Calculations on VRu₂Si (Fm-3m, no. 225) (P = 7.5 GPa) with WC (remark: not the ground state) yield a magnetic moment of 0.21 Bohr magnetons per atom.
With DFT (PBEsol), we obtain for CrPt2Pd (P4/mmm) a magnetic moment of 0.64 Bohr magnetons per atom.
Calculations on LaLuFe2O6 (R32) with LAK yield a magnetic moment of 1.00 Bohr magnetons per atom.
Calculations on SmNi₂P₂ (Fmmm, no. 69) with HSEsol yield a magnetic moment of 0.00 Bohr magnetons per atom.
With hybrid DFT (HSE06), we obtain for Ti₃Cu₂Al₃ (P3m1, no. 156) a magnetic moment of 0.34 Bohr magnetons per atom.
With hybrid DFT (HSE06), we obtain for FeNbO₄ (iron(III) niobate) (Pnc2, no. 30) (remark: not the ground state) a magnetic moment of 0.83 Bohr magnetons per atom.
Calculations on MnCr₂Se₄ (P-1, no. 2) (-3% equibiaxial strain in (001)) with WC yield a magnetic moment of 0.00 Bohr magnetons per atom.
With DFT (r2SCAN), we obtain for VO₂ (vanadium dioxide) (Fm-3m, no. 225) (at the lattice parameters of CrO₂) a magnetic moment of 0.33 Bohr magnetons per atom.
With hybrid DFT (HSE06), we obtain for Dy₂O₂Se (P-3m1, no. 164) a magnetic moment of 2.00 Bohr magnetons per atom.
Calculations on AlCoRuNi (Pmmm, no. 47) with WC yield a magnetic moment of 0.62 Bohr magnetons per atom.
Calculations on PrNiB₂ (Amm2, no. 38) with MS-B86bl (remark: not the ground state) yield a magnetic moment of 0.54 Bohr magnetons per atom.
Calculations on TaMoS₃Te (P3m1, no. 156) with DFT (LDA) yield a magnetic moment of 0.00 Bohr magnetons per atom.
Calculations on Sr₂NiI₆ (C2/m, no. 12) with hybrid DFT (HSE06) yield a magnetic moment of 0.22 Bohr magnetons per atom.
Calculations on La₄CoIr₃Ge₄ (I-42m, no. 121) with DFT (PBEsol) yield a magnetic moment of 0.05 Bohr magnetons per atom.
Calculations on CoGa2S4 (I-4) with DFT (r2SCAN) yield a magnetic moment of 0.43 Bohr magnetons per atom.
With hybrid DFT (HSE06), we obtain for ZnMnSn (P4/nmm, no. 129) (at the lattice parameters of MgMnSn) a magnetic moment of 1.38 Bohr magnetons per atom.
Calculations on CuV₂O₆ (copper metavanadate) (P-1, no. 2) with TPSSh yield a magnetic moment of 0.11 Bohr magnetons per atom.
Calculations on YCo₂SiAs (Fmm2, no. 42) with r2SCAN+rVV10 yield a magnetic moment of 0.28 Bohr magnetons per atom.
With DFT (r2SCAN), we obtain for CrMn₂Ni (Fm-3m, no. 225) (+1.2% equibiaxial strain in (001)) a magnetic moment of 3.01 Bohr magnetons per atom.
Calculations on Co₃NiMn₄ (Im-3m, no. 229) with HISS yield a magnetic moment of 2.75 Bohr magnetons per atom.
With DFT (LDA), we obtain for orthorhombic copper germanate (under uniaxial strain of -1.5% in the [010] direction) (remark: not the ground state) a magnetic moment of 0.00 Bohr magnetons per atom.
Calculations on Sc₂TiIn₃ (P4/mmm, no. 123) with DFT (r2SCAN) (remark: doubtful: two programs disagree under PBEsol) yield a magnetic moment of 0.37 Bohr magnetons per atom.
With DFT (LDA), we obtain for Nb₃Co (Pm-3n, no. 223) (at the lattice parameters of Nb₃Rh) a magnetic moment of 0.00 Bohr magnetons per atom.
With DFT (LDA), we obtain for FeNi₅Ga₂ (I4/mmm, no. 139) a magnetic moment of 0.47 Bohr magnetons per atom.
With DFT (PBEsol), we obtain for Co₆In₂CN (Fm-3m, no. 225) a magnetic moment of 0.43 Bohr magnetons per atom.
Calculations on FeAu₇ (Fm-3m, no. 225) with hybrid DFT (HSE06) (remark: not the ground state) yield a magnetic moment of 0.44 Bohr magnetons per atom.
With DFT (r2SCAN), we obtain for Y₂Mn₂CSi₂ (C2/m, no. 12) (P = 1.5 GPa) a magnetic moment of 0.48 Bohr magnetons per atom.
Calculations on FeCo₃Ni₂ (P2/m, no. 10) with optB86b-vdW yield a magnetic moment of 1.42 Bohr magnetons per atom.
With DFT (r2SCAN), we obtain for β-erbium dihydride (+2% equibiaxial strain in (110)) a magnetic moment of 0.93 Bohr magnetons per atom.
Calculations on KRhF₆ (R-3, no. 148) (P = 10 GPa) with DFT (LDA) yield a magnetic moment of 0.25 Bohr magnetons per atom.
Calculations on CdCo₃O₄ (P-4m2, no. 115) with DFT (PBEsol) (remark: not the ground state) yield a magnetic moment of 1.00 Bohr magnetons per atom.
With DFT (LDA), we obtain for V6Mn4CoPd (I4/mmm) a magnetic moment of 0.06 Bohr magnetons per atom.